Within r²SCAN, Pt₂ThSi₂ (space group P4/nmm, no. 129) is found to have a formation energy from the elements of -1.19 eV atom⁻¹. Pd₂CaBa₂ (space group R3̄, no. 148) was studied in r²SCAN, where its formation energy from the elements equals -0.54 eV atom⁻¹. Within r²SCAN+rVV10, SrTlOBr (space group P2₁/m, no. 11) is found to have a formation energy from the elements of -1.93 eV atom⁻¹. Within r²SCAN, Th₃Ni₂N₅ (space group Immm, no. 71) is found to have a formation energy from the elements of -1.31 eV atom⁻¹. Within r²SCAN+rVV10, PbPd₂Ac (space group Pmma, no. 51) is found to have a formation energy from the elements of -0.76 eV atom⁻¹. Al₃CuTi (space group P4/mmm, no. 123) was studied in r²SCAN, where its formation energy from the elements equals -0.38 eV atom⁻¹. Al₄CuCo₃ (space group Im3̄m, no. 229) was studied in r²SCAN, where its formation energy from the elements equals -0.45 eV atom⁻¹. Within GGA-PBE, AuBaSi (space group P6₃/mmc, no. 194) is found to have a formation energy from the elements of -0.60 eV atom⁻¹.